[optB88-vdW//r2SCAN+rVV10] methylated amorphous SiO₂ as a model for SiOCH, with 2.8 Si–CH₃ nm⁻² and 1.4 OH nm⁻², bis(ethylcyclopentadienyl)ruthenium adsorbed on a full inhibitor layer of methanesulfonic acid (bound by MeSO3H + OH* → CH3SO3* + H2O; 0.7 per nm²), A = 1.45 nm² per cell (remark: not checked against measurements; one patch of a glass that a learned potential made; the slab may have a lower form): molecular adsorption energy (negative if bound) = -0.87 eV
[r2SCAN+rVV10] bare W(110), methoxo(methyl)bis(methylcyclopentadienyl)hafnium adsorbed on a full inhibitor layer of pyridine (bound by pyridine → C5H4N* + ½ H2; 4.7 per nm²), 1.48 nm² cell (remark: not checked against measurements): molecular adsorption energy (negative if bound) = -0.71 eV
[optB88-vdW//r2SCAN+rVV10] Ru(0001) (clean surface), trichloro(cyclopentadienyl)hafnium adsorbed on a full inhibitor layer of bis(dimethylamino)dimethylsilane (bound by SiMe2(NMe2)2 → SiC6H17N2* + ½ H2; 1.9 per nm²), A = 1.57 nm² per cell (remark: not checked against measurements): molecular adsorption energy (negative if bound) = -0.74 eV
[ωB97M-V//r2SCAN+rVV10] amorphous Si3N4 with 4.3 NH2 and 4.3 NH per nm², dimethylbis(methylcyclopentadienyl)hafnium adsorbed on a full inhibitor layer of acetic acid (bound by AcOH + NH2* → C2H3O2* + NH3; 4.3 per nm²), less one molecule per cell,, 1.16 nm² cell (remark: not checked against measurements; crowded by its periodic images; one patch of a glass that a learned potential made; the slab has a lower form): molecular adsorption energy (negative if bound) = -1.13 eV
[r2SCAN+rVV10] amorphous HfO2 with 6.7 OH per nm², tetrakis(dimethylamido)hafnium adsorbed on a full inhibitor layer of butylamine (bound by BuNH2 + OH* → C4H10N* + H2O; 4.2 per nm²), 1.19 nm² cell (remark: not checked against measurements; one patch of a glass that a learned potential made): molecular adsorption energy (negative if bound) = -0.74 eV
[HSE06-D3(BJ)//r2SCAN+rVV10] amorphous Al2O3 with 7.2 OH per nm², MoCl5 adsorbed on a full inhibitor layer of pyrrole (bound by pyrrole + OH* → C4H4N* + H2O; 2.7 per nm²), 1.11 nm² cell (remark: not checked against measurements; one patch of a glass that a learned potential made; the slab has a lower form): molecular adsorption energy (negative if bound) = -1.72 eV
[rev-vdW-DF2//r2SCAN+rVV10] bare Cu(111), methoxo(methyl)bis(methylcyclopentadienyl)hafnium adsorbed on a full inhibitor layer of aniline (bound by aniline → C6H6N* + ½ H2; 5.4 per nm²), 1.48 nm² cell (remark: not checked against measurements): molecular adsorption energy (negative if bound) = -0.55 eV
[optB88-vdW//r2SCAN+rVV10] Mo(110) (clean surface), benzotriazole adsorbed, A = 1.12 nm² per cell (remark: not checked against measurements): molecular adsorption energy (negative if bound) = -3.49 eV